First-principles data

## Al₁₅Si₄ [I-43d]
r²SCAN, from the Fermi surface results
mean free-carrier plasma frequency ωpl: 6.00 eV

## LiCo₃Ni₄Si₁₄ (102) surface [C2/m], no spin
r²SCAN results
surface energy: 1.42 J/m2

## MgNiO₂ [R-3m], temperature: 300
r²SCAN+U results
remark: without scattering by spins
phonon thermal conductivity κph in the direction where it is highest, from the Boltzmann equation with r2SCAN+U at 300 K: 27.38 W m-1 K-1
average κL at 300 K without isotope scattering (r2SCAN+U, phonon BTE): 27.38 W m-1 K-1
κL along a at 300 K (BTE, r2SCAN+U): 27.38 W m-1 K-1
r2SCAN+U phonon thermal conductivity in the b direction at 300 K from the Boltzmann transport equation: 27.38 W m-1 K-1
c-axis lattice thermal conductivity at 300 K from the Boltzmann transport equation with r2SCAN+U: 22.67 W m-1 K-1

## Ga₃SeS₂ [C2/m]
HSE06+D3 results
formation energy: -0.70 eV atom⁻¹

## Mg₂Al₇O [R-3m]
r²SCAN results
formation energy: -0.50 eV atom⁻¹

## Ru₃RhSb₉Te₃ [R3]
r²SCAN results
formation energy: -0.34 eV atom⁻¹

## Mg₂RuIrO₆ [R3]
r²SCAN results
magnetic moment: 0.00 μ_B/atom

## MgAl3NOF12 [Cm]
the Bethe-Salpeter equation for an X-ray absorption spectrum (on r²SCAN's bands) results
BSE-calculated cross-section σ at the first peak of the oxygen K-edge NEXAFS spectrum: 8.99 Mb

## MgAl₂O₄ spinel, temperature: 300, mass of: Al, mass: 58.9
Boltzmann equation in r²SCAN, with Al's mass set to 58.9 results
off-diagonal share of the phonon thermal conductivity at 300 K from r2SCAN Boltzmann transport with one atomic species assigned a different mass: 2.97 %
Γ_4ph/Γ_total of heat-carrying phonons at 300 K (r2SCAN, BTE, mass of one element changed): 2.2 %
phonon mean free path at 50% cumulative lattice thermal conductivity at 300 K (BTE, r2SCAN, one element's mass changed): 141.9 nm
lattice thermal conductivity along the a axis at 300 K from the Boltzmann transport equation in r2SCAN with the atomic mass of one element changed: 30.47 W m-1 K-1
phonon thermal conductivity along the b axis at T = 300 K from r²SCAN Boltzmann transport calculations with the mass of one atomic species modified: 30.47 W m-1 K-1
c-axis lattice thermal conductivity at 300 K from the Boltzmann transport equation in r2SCAN with the atomic mass of one element altered: 30.47 W m-1 K-1

## Ge2As3P [Cm], temperature: 900, bands: hse06, carriers: holes, doping: 19
strained cells' levels (r²SCAN, without spin-orbit coupling) results
hole deformation potential Ξh: 1.0 eV

## NaBiTe₂ [Fd-3m]
r²SCAN+rVV10 results
compression modulus: 34 GPa

## Be₂BPN₄ [I-4], temperature: 300
HSE results
largest eigenvalue of the κl tensor at 300 K (HSE06 + BTE): 314.64 W m-1 K-1
Tr(κL)/3 of the isotope-pure crystal at 300 K from the phonon Boltzmann equation with HSE06: 299.82 W m-1 K-1
fraction of the scattering of heat-carrying phonons arising from four-phonon (4ph) processes in an HSE06 Boltzmann transport calculation at 300 K: 1.5 %
phonon mean free path at which the normalized cumulative κL reaches 0.5 (BTE with HSE06, T = 300 K): 255.7 nm
κL along a at 300 K (HSE06, BTE): 274.29 W m-1 K-1
HSE06 phonon thermal conductivity in the b direction at 300 K from Boltzmann transport theory: 274.29 W m-1 K-1

## MgTlBi [P4/nmm]
r²SCAN+rVV10 results
volumetric mass density: 7.97 g cm⁻³
energy relative to the most stable decomposition products: -10 meV per atom
cohesion energy: 2.43 eV atom⁻¹

## monoclinic La₂Ti₂O₇
r²SCAN+U results
compression modulus: 150 GPa

## GaSiAsSe [C2/m]
HSE results
calculated band-gap energy: 1.81 eV

## Ir₂Ga₃ [P-4c2]
r²SCAN results
mean atomic volume: 15.5 A^3/atom

## Pb₃Ce₄Zr₃O₂₀ [Pmm2]
HSE results
formation energy: -2.60 eV atom⁻¹

## Ge₄O₃Se₅ [P2]
r²SCAN results
formation energy: -0.76 eV atom⁻¹

## YZrPd₆ (112) surface [P4/mmm]
r²SCAN results
surface energy: 1.71 J/m2

## CaHfRe₄ [P6₃mc]
a learned potential, on a structure that the potential relaxed and DFT didn't results
volume of the MLFF-optimized structure without DFT optimization: 17.64 A^3/atom
formation energy from a machine-learning potential on its own relaxed structure without DFT relaxation: -0.023 eV atom⁻¹
machine-learned force field energy above the hull of competing phases (MLFF-optimised geometry, not optimised by DFT): 205 meV per atom

## WSeS [P-3m1]
r²SCAN+rVV10 results
formation energy: -0.75 eV atom⁻¹

## Fe5SiB2 [I4/mcm]
r²SCAN results
formation energy: -0.27 eV atom⁻¹

## Ga₂S₃ [R-3m]
HSE results
valence-band Nv*K* at the HSE06 level: 13.5
smallest principal hole effective mass (HSE06): 0.31 m₀
mh* in the heaviest direction (HSE06): 2.83 m₀
smallest HSE06 direct gap between the top two valence bands near the band edge: 0.10 eV
assured valence-band Fermi surface complexity factor Nv*K* from HSE06: 10.7
assured hole DOS mass mdh calculated with the HSE06 hybrid functional: 3.33 m₀

## MoOF₄ (110) surface [I4]
r²SCAN results
ionisation energy: 10.54 eV